{"compound": "InGaAlP3(0 1 0) surface", "space_group": "Imm2", "system": "4.0 Å thick film", "method": "HSE06@PBE", "computed band gap [eV]": 2.5}
{"compound": "ordered Sn0.2Ge0.8", "space_group": "Cm", "system": "Sb replacing Sn (site 2 of 2), 1 out of 6", "method": "DFT (r2SCAN)", "remark": "doubtful: it includes the strain energy of another functional's geometry", "substitution energy [eV]": 0.7}
{"compound": "TiTaNbO6", "space_group": "C2/m", "method": "DFT-PBE", "density of states within about 0.4 eV of the Fermi level [states/eV per atom]": 0.302}
{"compound": "CuAlTe2 (copper aluminium ditelluride)", "space_group": "P3m1", "system": "Cl replacing Te (next to 3 Al and 1 Cu), dopant: Cl, 5.56%", "method": "PBE+D4", "remark": "doubtful: the moment doesn't fit the electron count, so bands are partly filled on this k-mesh", "net spin moment of the cell [μB]": 0.817, "largest spin moment on one atom [μB]": 0.472}